We ran AFQMC on cohesion (with the RPA's size correction) on beta-Si3N4 (space group P63/m) and found that its atomisation energy per atom calculated with AFQMC is 6.09 eV/atom and its proportion of the cohesion energy arising from correlation effects is 36 %. In the lab, Si3N4 (hexagonal) shows a cohesive energy of 5.93 eV per atom (atomization energy from thermochemical data at 298 K).